DFT results

Within hybrid DFT (HSE06), the Ga 2p3/2 core level of GaP is found to have an electron binding energy with the valence band edge Ev taken as zero of 1113.49 eV.

Within hybrid DFT (HSE06), the N 1s core level of Li₈N₂Se (I4₁md, no. 109) is found to have an electron binding energy with the valence band edge Ev taken as zero of 393.51 eV.

The Sc 2p3/2 core level of monoclinic wolframite ScNbO₄ was studied in hybrid DFT (HSE06), where its electron binding energy with the valence band edge Ev taken as zero equals 397.93 eV.

Within hybrid DFT (HSE06), the Se 3d5/2 core level of AgMg₂AlSe₄ (I4̄2m, no. 121) is found to have an electron binding energy with the valence band edge Ev taken as zero of 52.32 eV.

Within hybrid DFT (HSE06), the Ge 3d5/2 core level of ordered Sn₀.₅Ge₀.₅Te (Pm, no. 6) is found to have an electron binding energy with the valence band edge Ev taken as zero of 29.68 eV.

Within DFT (r2SCAN), the O 1s core level of Y₆MoO₁₂ (R3̄, no. 148) (reference: IrO2, in space group 136) is found to have an electron binding energy with the valence band edge Ev taken as zero of 527.61 eV, a shift in binding energy of -2.39 eV, an initial-state core-level shift of -3.81 eV and a final-state contribution to the core-level shift of 1.42 eV.

The O 1s core level of orthorhombic LaTiO₃ was studied in hybrid DFT (HSE06), where its electron binding energy with the valence band edge Ev taken as zero equals 529.33 eV.

Within DFT (r2SCAN), the Al 2p core level of grossite (CaAl₄O₇) (reference: aluminium, in space group 225) is found to have an electron binding energy with the valence band edge Ev taken as zero of 71.91 eV, a shift in binding energy of -0.79 eV, an initial-state core-level shift of -3.57 eV and a final-state contribution to the core-level shift of 2.77 eV.

Within DFT (r2SCAN), the Te 3d core level of 2H-WTe₂ (reference: NiTe2, in space group 164) is found to have an electron binding energy with the valence band edge Ev taken as zero of 572.63 eV, a shift in binding energy of 0.01 eV, an initial-state core-level shift of -0.76 eV and a final-state contribution to the core-level shift of 0.77 eV.

The N 1s core level of wurtzite-derived ZnSiN₂ was studied in hybrid DFT (HSE06), where its electron binding energy with the valence band edge Ev taken as zero equals 394.47 eV.

Within hybrid DFT (HSE06), the S 2p3/2 core level of ZrS₂I₂ (C2/m, no. 12) is found to have an electron binding energy with the valence band edge Ev taken as zero of 161.27 eV.

Within hybrid DFT (HSE06), the La 3d5/2 core level of La₂ZnO₄ (C2/m, no. 12) is found to have an electron binding energy with the valence band edge Ev taken as zero of 826.75 eV.

The O 1s core level of MnSeO4 (Cmcm) was studied in hybrid DFT (HSE06), where its electron binding energy with the valence band edge Ev taken as zero equals 528.89 eV.

Within DFT (r2SCAN), the Ag 3d core level of keutschite (AgCu₂AsS₄) (reference: silver, in space group 225) is found to have an electron binding energy with the valence band edge Ev taken as zero of 367.83 eV, a shift in binding energy of -0.47 eV, an initial-state core-level shift of -1.14 eV and a final-state contribution to the core-level shift of 0.67 eV.

Within hybrid DFT (HSE06), the Al 2p3/2 core level of ordered In₀.₇₅Al₀.₂₅Sb (P4̄3m, no. 215) is found to have an electron binding energy with the valence band edge Ev taken as zero of 73.16 eV.

The S 2p core level of Ag₄HgGe₂S₇ (Cc, no. 9) (reference: 2H-TaS2, in space group 194) was studied in DFT (r2SCAN), where its electron binding energy with the valence band edge Ev taken as zero equals 161.44 eV, its shift in binding energy equals 0.63 eV, its initial-state core-level shift equals 0.25 eV and its final-state contribution to the core-level shift equals 0.38 eV.

The O 1s core level of ordered Mg₀.₅Zn₀.₅O (Pna2₁, no. 33) was studied in hybrid DFT (HSE06), where its electron binding energy with the valence band edge Ev taken as zero equals 526.73 eV.

The Sc 2p core level of Y3ScO6 (R-3) (reference: scandium, in space group 194) was studied in DFT (r2SCAN), where its electron binding energy with the valence band edge Ev taken as zero equals 398.20 eV, its shift in binding energy equals -0.10 eV, its initial-state core-level shift equals -2.88 eV and its final-state contribution to the core-level shift equals 2.79 eV.

The C 1s core level of CH₄CsN₃ (Pnma, no. 62) (reference: graphite, in space group 194) was studied in DFT (r2SCAN), where its electron binding energy with the valence band edge Ev taken as zero equals 286.28 eV, its shift in binding energy equals 1.88 eV, its initial-state core-level shift equals 0.44 eV and its final-state contribution to the core-level shift equals 1.44 eV.

The Ge 3d5/2 core level of tetragonal spinel Cu₂GeO₄ was studied in hybrid DFT (HSE06), where its electron binding energy with the valence band edge Ev taken as zero equals 28.74 eV.

The Bi 4f core level of Bi₄As₂Se₃ (P3̄m1, no. 164) (reference: bismuth, in space group 166) was studied in DFT (r2SCAN), where its electron binding energy with the valence band edge Ev taken as zero equals 157.35 eV, its shift in binding energy equals 0.35 eV, its initial-state core-level shift equals 0.28 eV and its final-state contribution to the core-level shift equals 0.07 eV.

Within DFT (r2SCAN), the Sb 3d core level of stibnite Sb2S3 (Pnma) (reference: antimony, in space group 166) is found to have an electron binding energy with the valence band edge Ev taken as zero of 528.57 eV, a shift in binding energy of 0.37 eV, an initial-state core-level shift of -0.38 eV and a final-state contribution to the core-level shift of 0.75 eV.

The O 1s core level of VMoO₅ (P4/n, no. 85) (reference: IrO2, in space group 136) was studied in DFT (r2SCAN), where its electron binding energy with the valence band edge Ev taken as zero equals 529.93 eV, its shift in binding energy equals -0.07 eV, its initial-state core-level shift equals -1.14 eV and its final-state contribution to the core-level shift equals 1.07 eV.

The Mo 3d core level of hexagonal MoTe₂ (reference: molybdenum, in space group 229) was studied in DFT (r2SCAN), where its electron binding energy with the valence band edge Ev taken as zero equals 227.66 eV, its shift in binding energy equals -0.24 eV, its initial-state core-level shift equals -0.20 eV and its final-state contribution to the core-level shift equals -0.04 eV.